Calculated properties

[ωB97M-V//ωB97X-D3(BJ)] intermediate formed when TaI₅ undergoes gas-phase ligand exchange with BH₃ to yield TaHI₄ and BH₂I, spin multiplicity 1, containing both the breaking and the forming bonds (remark: not checked against measurements): H − H(separated reactants) at 298 K = -80.7 kJ/mol
[scalar-relativistic r²SCAN] isolated neutral K–Ta atom pair, lowest electronic state obtained, classical binary collision, repulsive part of the potential only, energy in the centre-of-mass frame (remark: not checked against measurements): diffusion cross section at 100 eV = 4.31 Å², diffusion cross section at 300 eV = 2.64 Å², diffusion cross section at 1000 eV = 1.42 Å², diffusion cross section at 3000 eV = 0.737 Å²
[r²SCAN+rVV10//rev-vdW-DF2] dissociation step *CNH₂ → *NH₂ + *C on the Al-terminated (100) facet of RuAl (remark: not checked against measurements): ΔE_rxn (species adsorbed separately) = -0.74 eV
[r²SCAN with semicore states] amorphous oxide with a metal composition of In:Ga:Zn = 5:1:6, Zn atom (bonded to 4 O at 1.92 to 2.06 Å), quenched sample no. 3, free of defects (remark: such values missed their lab check; a learned potential made the glass): ⁶⁷Zn quadrupolar coupling constant C_Q = 24.8 MHz
[transition-state theory on HSE06-D3(BJ)//r²SCAN+rVV10 (no better than guessing on published processes)] amorphous WO3 with 4.1 OH per nm² (a model of tungsten's native oxide) versus amorphous SiO2 with 4.1 OH per nm², initial uptake of RuO4 with no inhibitor, precursor at 10 Pa (remark: r2SCAN+rVV10 missed its lab check on sticking probabilities; first steps on ideal surfaces, not a film's selectivity; one patch of a glass that a learned potential made; the limits are for a further step that takes 1 s or no time; the slab has a lower form; this approach missed its lab check on selectivity; uptake on oxidised W may be too low): lower limit of log10 of the uptake rate on oxidised W over that on SiO₂ at 150 °C = -7.3, lower limit of log10 of the uptake rate on oxidised W over that on SiO₂ at 250 °C = -8.1, lower limit of log10 of the uptake rate on oxidised W over that on SiO₂ at 350 °C = -8.7, upper estimate of the log10 relative uptake rate, surface-oxidized W versus SiO₂, at 150 °C = 13.0, upper estimate of the log10 relative uptake rate, surface-oxidized W versus SiO₂, at 250 °C = 12.8, upper estimate of the log10 relative uptake rate, surface-oxidized W versus SiO₂, at 350 °C = 12.7
[ωB97M-V//r²SCAN+rVV10] 4H-polytype SiC, (0001) surface with bilayer steps, remaining dangling bonds terminated by H, reaction C3H8(g) → CH(CH3)2* + H* (dissociative adsorption; CH(CH3)2 goes to the Si atom and H to the C atom) at an atom of a step's edge and a top atom bonded to it (bare C and bare Si), periodic surface cell, 2.62 nm² (remark: r2SCAN+rVV10 missed its lab check on barriers): Ea from the adsorbed state = 1.27 eV, transition state energy with respect to the isolated reactants = 0.82 eV, Ea,rev = 3.69 eV, effective energy barrier (largest climb from any state to any later state on the path) = 1.27 eV
[DFT (r2SCAN)] amorphous oxide with a metal composition of In:Ga:Zn = 4:2:3, O atom (bonded to 2 Ga and 1 Zn; 2.61 Å from the defect) at an O vacancy holding one H (charge -1; as H on metal; the missing O was bonded to 2 In and 1 Ga; nearest metals Ga at 1.7 Å, In at 2.1 Å, Zn at 2.7 Å, In at 3.4 Å and Zn at 3.5 Å) (remark: such values missed their lab check; a learned potential made the glass; it may ionize in a larger cell; metals trap two of the electrons, and in HSE06 such forms are almost never as stable as charge +1; includes a lasting rearrangement of the glass): ¹⁷O C_Q = 3.87 MHz, asymmetry parameter η of the electric field gradient tensor = 0.66
[r²SCAN+rVV10] freestanding nanosheet of polar Pmn2_1-phase HfO₂ with (110) faces and 5 cation layers, hkl for a 3.4 × 5.1 × 3.8 Å cell, ε_biax = -1.5%, bare (remark: the same calculation in HSE06 missed its lab check; the k-mesh can miss a band edge): depth of the bulk valence band maximum below the average of the two surface vacuum levels = 7.32 eV
[DFT-PBEsol] W (tungsten) in Im3̄m, No. 229, aluminum atoms randomly occupying tungsten lattice sites, c = 6.0/100 per lattice site: mass density = 18.7 g/cm^3, volumetric strain with respect to the ideal crystal with an equal number of sites (error bar of at least 0.5 percentage points) = -0.5 %
[r²SCAN+rVV10] a single Pt adatom on one layer of pseudomorphic Pt on Ru(0001) (remark: not checked against measurements; the added element's arrangement is assumed): surface migration energy by the hopping mechanism, easiest direction = 0.187 eV
[HSE06 + one-dimensional multiphonon theory] α-quartz silicon dioxide in P3₂21, No. 154, Be at the Si position, total spin moment of 1 μB in the +1 charge state and 0 μB in the 0 charge state (remark: the same atoms are lower as another defect; the spin is unsure; from an extrapolated curve; such values missed their lab check badly, and real capture can be far faster): direct nonradiative multiphonon hole capture cross section at T = 300 K, initial charge state 0 = 2.8e-15 cm², direct nonradiative multiphonon hole capture cross section at T = 150 K, initial charge state 0 = 3.9e-15 cm², direct nonradiative multiphonon hole capture cross section at T = 450 K, initial charge state 0 = 2.3e-15 cm², hole capture coefficient Cp at 300 K by direct multiphonon capture, initial charge state 0 = 1.6e-08 cm³/s, Ea(σp) near 300 K, q = 0 before capture = -0.01 eV
[ωB97X-D3(BJ)] gaseous GaHMe⁻, singlet, anion of: hydrido(methyl)gallium: Ga–H interatomic distance (central atom to ligand) = 1.718 Å, gallium–carbon distance = 2.094 Å, C–Ga–H angle = 95 degrees
[DFT-PBEsol] ZrO₂ (polar orthorhombic, No. 29) doped with Ga and Nb on 6.25% and 6.25% of the cation sites respectively, stress-free, Zr₂₈Ga₂Nb₂O₆₄ SQS supercell, one configuration (remark: not checked against measurements): polycrystalline bulk modulus in the Hill approximation = 190 GPa, VRH shear modulus = 94 GPa
[DD-RSH-CAM] rutile stannic oxide in P4₂/mnm, No. 136, interstitial Pd atom (remark: a lower state may be missing; this method missed its lab check on levels): zero-phonon energy for hole capture at a centre of charge +2 = 2.11 eV, dFC (hole capture, initial charge state +2) = 1.29 eV, avg. phonon energy (h⁺ capture at q = +2) = 53 meV, lower bound on the Huang–Rhys factor S for hole capture in charge state +2 = 24.5, classical hole capture barrier (q = +2) = 0.13 eV, Eem (radiative h⁺ capture, initial charge +2) = 0.82 eV
[LAK on r²SCAN geometries] amorphous InGaZnO₄ quenched at 3 K/ps, Zn atom (bonded to 4 O; 3.84 Å from the defect) at an O vacancy (charge 0; the missing O was bonded to 3 Ga; nearest metals Ga at 1.7 Å, Ga at 1.9 Å, Ga at 2.4 Å, Ga at 2.8 Å and Zn at 3.3 Å) (remark: such values missed their lab check; a learned potential made the glass): ⁶⁷Zn quadrupolar coupling constant C_Q = -14.5 MHz
[r²SCAN ΔSCF on r²SCAN+rVV10 geometries] Mo(110) with half a monolayer of O adsorbed at three-fold hollows in a (2×1) pattern, Ta atom (in Cl4Ta; bonded to 4 Cl, and to 2 O of the surface) of reacted TaCl5 (split into Cl4Ta (on Mo and O) and Cl (on Mo)), at a coverage of 0.89/nm² (remark: not checked against measurements; other products may be lower; less sure for a transition metal in a compound): ΔBE(Ta 4f7/2) vs. Ta bonded to 5 Cl in gas-phase TaCl₅, after adding the work function Φ of the adsorbate-free surface = -3.55 eV, initial-state Ta 4f7/2 binding energy shift (vs. Ta bound to 5 Cl in gaseous TaCl₅, work function of the adsorbate-free surface added) = -0.55 eV, core-hole relaxation component of the tantalum 4f7/2 binding energy shift relative to Ta bonded to 5 Cl in an isolated TaCl₅ molecule, vacuum-aligned by adding the work function of the adsorbate-free slab = -3.00 eV
[harmonic transition-state theory on r²SCAN+rVV10//rev-vdW-DF2] decomposition of adsorbed acetylacetonate to CH₃C(O)CHC(CH₂)O* and H* over Rh(111), acac: acetylacetonate (remark: the same calculation in rev-vdW-DF2 missed its lab check on barriers; the slab's lower magnetic state isn't used): log10 of the rate constant of the forward reaction in s⁻¹ at 200 °C = 11.2, log10 of the rate constant of the forward reaction in s⁻¹ at 300 °C = 11.6, log10 of the rate constant of the forward reaction in s⁻¹ at 400 °C = 11.9, log10 of the reverse rate constant in s⁻¹ at 300 °C, per site at unit coverages = 6.8
[DD-r²SCAN] beta-Ga2O3 in C2/m, C on O's site next to C on O's site, in its lowest form at each charge (remark: the supercell may bias an open shell's anisotropy; not checked against measurements): change in formation energy per unit tensile biaxial strain in the (001) plane for charge state -1 with the Fermi level at the valence band maximum = -276 meV/%, strain sensitivity of the charged-state formation energy at the VBM, q = -1, uniaxial tensile stress along [100], signed per unit tensile strain = -108 meV/%
[CCSD(T)//ωB97X-D3(BJ)] appearance of H⁺ from gaseous SiH₂FI under electron impact (co-products: SiHFI + 2 e⁻) (remark: not checked against measurements): thermochemical threshold at 0 K = 17.50 eV
[rev-vdW-DF2] adsorbed CH₃CHNCH₃ on Al/Ni-terminated NiAl(110): ΔZPVE on adsorption = 0.05 eV, Bader charge on the adsorbate (net) = -0.11 e, work function change upon adsorption at one adsorbate per 0.94 nm² = -1.57 eV, highest adsorbate normal-mode frequency (harmonic approximation) = 3043 cm^-1
[r²SCAN+rVV10] theta-Al₂O₃ (100) slab model (space group C2/m, 6 cation layers, no substrate), indexed on a 11.8 × 2.9 × 5.6 Å cell, 2×1 cell, with 1 × (O added as a peroxide) on each face per 33 Å² cell (remark: not checked against measurements): layer-resolved ECoN averaged over both slab faces, cation layer 1 from the surface = 4.7, layer-resolved ECoN averaged over both slab faces, cation layer 2 from the surface = 4.9, layer-resolved ECoN averaged over both slab faces, cation layer 3 from the surface = 4.9
[rev-vdW-DF2] a parallel bilayer of PtS2 on H-MoTe2 sliding from AbA BcA to AbA CaB stacking, sites lettered from the bottom, anions in capitals, strained to a common lattice (remark: not checked against measurements; sensitive to the choice of valence shells): interlayer binding energy (in AbA BcA stacking) = 23.34 meV/Å², sliding barrier (out of AbA BcA stacking) = 38.59 meV per unit cell, sliding barrier per area (out of AbA BcA stacking) = 3.567 meV/Å², energy barrier for sliding out of AbA CaB stacking = 15.09 meV per unit cell, peak interlayer shear stress (out of AbA BcA stacking) = 814 MPa
[transition-state theory on rev-vdW-DF2//r²SCAN+rVV10] Si(001)-(2×1) with SB steps lacking rebonded edge atoms and H passivation away from the reaction site, reaction Si2H6(g) → SiH3* + SiH3* (dissociative adsorption) at two neighbouring atoms of a step's edge (bare Si and bare Si), periodic surface cell, 4.73 nm² (remark: r2SCAN+rVV10 missed its lab check on barriers; a spin crossing wasn't calculated; its electronic state is in doubt): common logarithm of the barrier-crossing frequency per free site, in s⁻¹, from the gas at 1 Torr and 400 °C = 0.3, common logarithm of the barrier-crossing frequency per free site, in s⁻¹, from the gas at 1 Torr and 600 °C = 0.7, common logarithm of the barrier-crossing frequency per free site, in s⁻¹, from the gas at 1 Torr and 800 °C = 1.0, common logarithm of the barrier-crossing frequency per free site, in s⁻¹, from the gas at 1 Torr and 1000 °C = 1.2, log k (base 10, s⁻¹) referenced to the adsorbed state, T = 400 °C = 8.1, log k (base 10, s⁻¹) referenced to the adsorbed state, T = 600 °C = 9.0
[LAK] K in Im-3m, r2SCAN structure: areal ballistic conductance for transport normal to the (001) plane = 0.328 ×10¹⁵ S/m², areal ballistic conductance for transport normal to the (110) plane = 0.327 ×10¹⁵ S/m², areal ballistic conductance for transport normal to the (111) plane = 0.327 ×10¹⁵ S/m²
[r²SCAN+rVV10] atomic Cl adsorbed on bare Cu(110), coverage 0.93 per nm² (remark: this method missed its lab check): energy of adsorption, negative when adsorption is favorable = -3.88 eV, adsorption energy per half Cl₂ molecule consumed, free Cl₂ as reference = -2.57 eV
[harmonic transition-state theory on RPBE//rev-vdW-DF2] the reaction CH3NC(CH2)NCH3* → CH3NCNCH3* + CH2* on Si-terminated CoSi2(111) precovered with 16.1 Si per nm², 1.12 nm² cell (remark: the barrier may be too high, as the path starts above the reactants' lowest state; the surface itself rearranges): log10 of the rate constant of the forward reaction in s⁻¹ at 200 °C = -5.1, log10 of the rate constant of the forward reaction in s⁻¹ at 300 °C = -1.8, log10 of the rate constant of the forward reaction in s⁻¹ at 400 °C = 0.6, log10 of the reverse rate constant in s⁻¹ at 300 °C, per site at unit coverages = 3.9
[PBE0-D3(BJ)//ωB97X-D3(BJ)] gas-phase ion-pair formation e⁻ + SeH(OiPr) → SeH⁻ + OiPr⁺ (rearranged) + e⁻ (remark: not checked against measurements): thermochemical threshold at 0 K = 5.67 eV
[DFT (r2SCAN)] interstitial H near the Si(001)/SiO₂ interface, 7.1 Å into the Si from interface 1, bonded to 2 Si at charge +1, bonded to 1 Si at charge -1, Fermi level at the VBM of Si, against H2 molecules (remark: one site in one model; its depth differs with its charge; not checked against measurements): defect formation energy in charge state -1 = 2.20 eV
[B2GP-PLYP-D3(BJ)//ωB97X-D3(BJ)] gas-phase dissociative ionization e⁻ + SbHMe → SbMe + H⁺ + 2 e⁻ (remark: not checked against measurements): thermochemical threshold at 0 K = 16.11 eV
[B3LYP-D4/C-PCM with no outer waters] monoanion [PbF₃]⁻ in water solution, S = 0 state in trigonal-pyramidal geometry: Pb-F distance = 2.234 Å
[transition-state theory on rev-vdW-DF2//r²SCAN+rVV10] non-crystalline Si₃N₄ with 4.3 surface NH₂ and 4.3 surface NH per square nanometer, reaction [C2H3O2]* + HfCp2Cl2 → Cl* + [C2H3O2]Hf(C5H5)2Cl (HfCp2Cl2 = dichlorobis(cyclopentadienyl)hafnium) at a full inhibitor layer of acetic acid (bound by AcOH + NH2* → C2H3O2* + NH3; 4.3 per nm²), less one molecule per cell,, supercell area 1.16 nm², p_gas = 10 Pa (remark: not checked against measurements; its edge-sharing tetrahedra may be unusually reactive; one patch of a glass that a learned potential made; the slab has a lower form; with estimated vibrations): Arrhenius activation energy referenced to the adsorbed state at 250 °C = 2.46 eV, lg(k/s⁻¹) for the reaction starting from the adsorbed state, 250 °C = -12.3, common logarithm of the rate coefficient for the reverse process (per second) at 250 °C = -6.9, log10 of the reaction probability per surface collision at 250 °C = -22.1
[transition-state theory with Eckart tunneling on PW6B95-D3(BJ)//ωB97X-D3(BJ)] the gas-phase ligand exchange Ir(acac)(cod) + BH3 → IrH(cod) + BH2OC(CH3)(CHC(CH3)(O)), acac: acetylacetonate, cod: 1,5-cyclooctadiene (remark: not checked against measurements; overstated, as the saddle lies below the reactants; the pair may be trapped as a complex): log10 of the high-pressure-limit rate constant (cm³ molecule⁻¹ s⁻¹) at 100 °C = -9.3, log10 of the high-pressure-limit rate constant (cm³ molecule⁻¹ s⁻¹) at 200 °C = -9.3, log10 of the high-pressure-limit rate constant (cm³ molecule⁻¹ s⁻¹) at 300 °C = -9.5, log10 of the high-pressure-limit rate constant (cm³ molecule⁻¹ s⁻¹) at 400 °C = -9.9